Simulation summary

In vacancy near the interface of In0.5Ga0.5As strained in-plane to the InP(001) lattice, d = 5.1 Å from interface 1 into In0.5Ga0.5As, NN: 4 As
functional: DFT (r2SCAN)
remark: one site in one model; shallow levels aren't counted; the defect moves or rebonds away from this site
stable charge across the gap of In0.5Ga0.5As: 1 e

silicon (001) (clean, 2x1 reconstruction), band of the antisymmetric Si-Cl stretch of Cl bonded to Si (2 modes per cell) at the reacting site after the step SiHCl3(g) → SiCl3* + H* (at the two atoms of one dimer (bare Ge and bare Ge)), cell area 2.4 nm²
functional: DFT (PBEsol)
remark: the product may have lower forms
mean length of the stretching bonds: 2.052 Å

adsorbate-free Ge(100) with tilted dimers in a p(2×2) arrangement, band of the C-H stretch of CH2 bonded to C and N (the lower in wavenumber of 2 such; one mode per cell) at the reacting site after the step Hf(NEtMe)4 → Hf(NEtMe)3* + NEtMe*, cell area 1.3 nm²
functional: DFT (PBEsol)
remark: not checked against measurements; another conformer than in r2SCAN+rVV10; the product may have lower forms
infrared intensity (per cell, field normal to the surface): 1.4 km/mol

monoclinic HfO2 (P21/c), Mg on Hf's site next to Sn on Hf's site, charge -1, spin 1/2, about C1 symmetry, nucleus: O with 2 Hf at 1.98 to 2.01 Å and 1 Mg at 2.13 Å, 2.73 Å from the atom with the most spin
functional: PBEsol on HSE06 geometries
remark: this charge is never the stable one
isotropic ¹⁷O hyperfine coupling a: -4.68 MHz
axial ¹⁷O hyperfine coupling b (A∥ = a + 2b): -12.2 MHz
quadrupole coupling eQVzz/h of ¹⁷O: 1.53 MHz
net spin on the atom (in its Voronoi cell): 0.078 electrons

monoclinic ZrO2 (P21/c), Si on Zr's site next to Ta on Zr's site, charge -1, C1 symmetry
functional: RPBE at r2SCAN's lattice
mean distance from Si to 3 O neighbours (for the defect's Si): 1.781 Å

Tl-doped Si3Ge (P-4m2, 6.25% of Ge sites substituted, 7.5×10²⁰ cm⁻³), chemically ordered alloy, periodic neutral impurities, r2SCAN lattice of the undoped host, spin-orbit coupling neglected
functional: HSE06 on r2SCAN geometries
remark: not checked against measurements
Fermi level below the valence band edge (undoped host with as many holes in jellium): 0.295 eV

2H-stacked MoSe2 (P63/mmc) in which rhenium substitutes for 4.17% of the molybdenum atoms (impurity density 6.7×10²⁰ cm⁻³), bulk layered structure, periodically repeated neutral impurities, r2SCAN+rVV10 lattice of the pure host, spin-orbit coupling not included
functional: TASK on r2SCAN+rVV10 geometries
remark: the same calculation in HSE06 missed its lab check; the sampled k-points may miss some valleys
optical effective mass of the electrons: 0.740 m_e
unscreened plasma energy: 1.12 eV

wurtzite AlN (P63mc), Ca on Al's site next to Sc on Al's site, charge +1, spin 1, about Cs symmetry, nucleus: Al with 4 N at 1.85 to 1.91 Å, 1.91 Å from the atom with the most spin, mean of 2 alike
functional: r2SCAN on HSE06 geometries
remark: the isotropic part lacks core polarization
isotropic ²⁷Al hyperfine coupling a: -13.2 MHz
axial ²⁷Al hyperfine coupling b (A∥ = a + 2b): 0.24 MHz

amorphous gallium-zinc oxide (2:1 Ga:Zn), O atom (bonded to 3 Ga; 2.52 Å from the defect) at interstitial H (charge -1; as H on metal; nearest metals Zn at 1.7 Å, Ga at 1.7 Å, Ga at 2.8 Å, Ga at 3.0 Å and Ga at 3.4 Å)
functional: LAK on r2SCAN geometries
remark: such values missed their lab check; a learned potential made the glass; usually not the lowest form at this charge
quadrupole coupling C_Q of ¹⁷O: 4.03 MHz

V2AlC (P63/mmc), Ca migration by the vacancy mechanism, on Al's site, paired with a vacancy of Al
functional: optB86b-vdW on r2SCAN geometries
remark: the same calculation in r2SCAN missed its lab check; an upper bound; diffusion in real samples may be far faster
activation energy of diffusion with equilibrium vacancies (against bulk Al): 3.46 eV

amorphous Si2N2O terminated with 1.7 NH2, 3.4 OH and 3.4 NH groups per nm², etch step (*NH)2(*O)Si(OH) + HF(g) + NH3(g) → (*NH)2(*O)SiF + H2O(g) + NH3(g) (HF replacing OH, with NH3 as the proton's relay), Si site with initial bond lengths Si-O 1.62, 1.66 Å and Si-N 1.70, 1.73 Å, breaking the 1.62 Å bond, 1.18 nm² cell
functional: RPBE//r2SCAN+rVV10
remark: r2SCAN+rVV10 missed its lab check on barriers; a higher saddle may lie on the way; a proton is already shared or passed in the adsorbed state; its edge-sharing tetrahedra may be unusually reactive; one patch of a glass that a learned potential made; one site of one small amorphous model; the saddle covers only a later part of the step; the surface is metastable, as it has a lower form
activation barrier (from the adsorbed state): 1.43 eV
overall barrier (largest rise from any state to a later one, desorption included): 1.43 eV

reactant complex of the gas-phase addition MoO2(acac)2 + N2H4 → MoO(NH2NH)(acac)2(OH), singlet; acac: acetylacetonate
functional: PW6B95-D3(BJ)//ωB97X-D3(BJ)
remark: not checked against measurements
enthalpy at 298 K relative to the separated reactants: -32.5 kJ/mol